First-principles data

Q: What does PBEsol give for HfPdGe in F-43m?
A: The volume is 18.7 Å³ per atom.